Ag$_{2}$NaInI$_{4}$ (space group No. 10)
functional: r2SCAN
remark: doubtful
hole mass (harmonic mean over directions): 0.449 m_e